B1 magnesium oxide, Va<sub>Mg</sub>-Sc<sub>Mg</sub> associate, charge +2, spin 3/2, about C2v symmetry, nucleus: Mg with 6 O at 2.03 to 2.20 Å, 4.78 Å from the atom with the most spin, mean of 2 alike by PBEsol on HSE06 geometries (remark: the isotropic part lacks core polarization) => isotropic part of the ²⁵Mg hyperfine tensor 0.83 MHz, b(²⁵Mg) = (A∥ − a)/2 -0.17 MHz